Computed values

Task: estimate the DFT (r2SCAN) result for an O atom (bonded to 1 Ga and 2 Zn; 3.89 Å from the defect) at interstitial H (charge +1; as a hydroxyl; nearest metals Zn at 2.4 Å, Ga at 2.5 Å, Zn at 2.6 Å, Zn at 2.8 Å and Zn at 2.9 Å) in amorphous In-Ga-Zn oxide (In:Ga:Zn = 1:3:6) (remark: such values missed their lab check; a learned potential made the glass).
Answer: ¹⁷O C_Q 5.02 MHz and electric field gradient asymmetry parameter 0.08

Task: estimate the rev-vdW-DF2 result for an ordered monolayer of the phosphonic acid C8H19O3P (R-PO(OH)2 → RPO3H* + ½ H2, R = octyl) on Au(111) (clean surface) (coverage 3.92 molecules nm⁻², 2 per surface cell) (remark: this kind of calculation missed its lab check; such tilts were far too large; without the herringbone reconstruction).
Answer: mean tilt angle θ of the tails relative to the surface normal 45 °

Task: estimate the hybrid DFT (HSE06) result for a defect pair of a N atom occupying an O lattice site and a F atom occupying an O lattice site in bixbyite In<sub>2</sub>O<sub>3</sub> (space group Ia-3, No. 206) (charge +1, spin 1/2, about C1 symmetry, nucleus: In with 1 N at 2.11 Å, 4 O at 2.16 to 2.19 Å and 1 F at 2.28 Å, 2.11 Å from the atom with the most spin).
Answer: C<sub>Q</sub>(¹¹⁵In) -250 MHz, asymmetry parameter η 0.45, site spin magnetisation (Voronoi-cell integration) -0.007 electrons, PAW-sphere s spin population of the atom -0.009 electrons, integrated p spin density inside the atomic PAW sphere -0.007 electrons and integrated d spin density inside the atomic PAW sphere 0.002 electrons

Task: estimate the r²SCAN with semicore states result for an O atom (bonded to 3 In and 1 Zn at 1.96 to 2.25 Å) in amorphous oxide with a metal composition of In:Ga:Zn = 2:1:2 (defect-free, melt-quenched sample 4) (remark: such values missed their lab check; a learned potential made the glass).
Answer: ¹⁷O C_Q -1.73 MHz

Task: estimate the ωB97M-V/SMD//B3LYP-D4 result for the aqueous cleavage of the Y-O bond of YCl2(H2O)-OY(OH)2(H2O) (a cluster model of Y2O3) by HF (3 further explicit waters, etchant at 1 mol/L, a path on which the metal first binds the new group) (remark: this method missed its lab check; the metal has fewer neighbors than in many solids, so may react far more easily than its film; the metal may hold too few waters; ωB97M-V's barriers on metals are below measured ones; forms with a further bridge, which can be much lower, were left out).
Answer: gas-phase electronic contribution to ΔG‡ at 25 °C 14.3 kJ mol⁻¹, continuum solvation contribution to ΔG‡ at 25 °C 31.8 kJ mol⁻¹, zero-point correction to the Gibbs free energy barrier at 25 °C -2.4 kJ mol⁻¹, thermal contribution to the activation enthalpy (excluding zero-point energy) at 25 °C -2.0 kJ mol⁻¹ and entropy correction (-TΔS) to the Gibbs activation energy at 25 °C 4.5 kJ mol⁻¹

Task: estimate the hybrid DFT (HSE06) result for V2P (space group Pnma) (r2SCAN structure, axes b < a < c).
Answer: resistivity–mean free path product for transport along a, constant-λ approximation 11.1 ×10⁻¹⁶ Ω m², ρ₀λ product along b (constant mean free path approximation) 13.6 ×10⁻¹⁶ Ω m², resistivity–mean free path product for transport along c, constant-λ approximation 14.6 ×10⁻¹⁶ Ω m² and ρλ product (constant mean free path, from the direction-averaged conductivity) 12.9 ×10⁻¹⁶ Ω m²

Q: What does DFT (r2SCAN) give for the Ta interstitial in β-Si<sub>3</sub>N<sub>4</sub> (remark: the spin is unsure; a lower state may be missing)?
A: The local magnetic moment on the Ta atom in charge state +4, within its PAW sphere is 0.67 μ_B, the local magnetic moment on the Ta atom in charge state +3, within its PAW sphere is 1.41 μ_B, the local magnetic moment on the Ta atom in charge state +2, within its PAW sphere is 1.89 μ_B, the local magnetic moment on the Ta atom in charge state +1, within its PAW sphere is 1.19 μ_B and the local magnetic moment on the Ta atom in charge state 0, within its PAW sphere is 0.55 μ_B.

Task: estimate the transition-state theory on r²SCAN+rVV10 result for the reaction [C6H17N2Si]* + Hf(OtBu)4 → OtBu* + [C6H17N2Si]Hf(OtBu)3* (Hf(OtBu)4 = tetrakis(tert-butoxo)hafnium) at a full inhibitor layer of bis(dimethylamino)dimethylsilane (bound by SiMe2(NMe2)2 → SiC6H17N2* + ½ H2; 1.9 per nm²), less one molecule per cell, on bare Ru(0001) (1.57 nm² cell, gas at 10 Pa) (remark: not checked against measurements; from a constrained structure, not a true saddle; the final products' energy is unknown; with estimated vibrations).
Answer: log10 of the net rate per site in s⁻¹ at 150 °C, ignoring competing reactions -24.2, log10 of the net rate per site in s⁻¹ at 250 °C, ignoring competing reactions -20.5 and log10 of the net rate per site in s⁻¹ at 350 °C, ignoring competing reactions -18.1

Q: What does DFT (r2SCAN) give for an In atom (neighbours O at 2.03, 2.04, 2.22 and 2.60 Å; H at 1.80 Å; nearest metal In at 3.32 Å; 1.8 Å from the defect) at an O vacancy holding one H (charge +1; as H on metal; the missing O was bonded to 4 In; nearest metals In at 2.0 Å, In at 2.1 Å, In at 2.2 Å, In at 2.8 Å and In at 3.7 Å) in amorphous In-Ga-Zn oxide (In:Ga:Zn = 4:1:1) (remark: such values missed their lab check, which had only other elements; a learned potential made the glass)?
A: The ¹¹⁵In C_Q is 293 MHz and the electric field gradient asymmetry parameter is 0.50.

Q: What does RPBE//rev-vdW-DF2 give for Ti(NH<sub>2</sub>)Cl<sub>3</sub> adsorbed on the N/Ti termination of TiN(100) (remark: the same calculation in rev-vdW-DF2 missed its lab check)?
A: The ΔE<sub>f</sub> [Ti(s), HCl(g), NH<sub>3</sub>(g), H<sub>2</sub>(g) reference] is -6.06 eV.

Q: What does scalar-relativistic r²SCAN give for the magnesium–selenium neutral-atom pair in isolation (energies in the center-of-mass system, collision at zero impact parameter, lowest state found) (remark: not checked against measurements)?
A: The minimum internuclear distance at a collision energy of 1 eV is 1.758 angstrom, the minimum internuclear distance at a collision energy of 3 eV is 1.663 angstrom, the minimum internuclear distance at a collision energy of 10 eV is 1.469 angstrom, the minimum internuclear distance at a collision energy of 30 eV is 1.207 angstrom, the minimum internuclear distance at a collision energy of 100 eV is 0.910 angstrom and the minimum internuclear distance at a collision energy of 300 eV is 0.689 angstrom.

Task: estimate the r²SCAN on r²SCAN+rVV10 geometries result for an O atom (bonded to C) of intact adsorbed CO on clean NiSi(010) (Pnma setting, b the shortest axis) (0.89 nm⁻² coverage) (remark: the thin slab distorts; the surface is metastable, as it has a lower form).
Answer: atoms-in-molecules (AIM) charge on O in the ground state -1.14 e, final-state partial charge on O from Bader analysis, including the charge of the core hole -0.72 e and Bader electron gain ΔN of the adsorbate in response to core ionization (overestimates the transferred charge) 0.90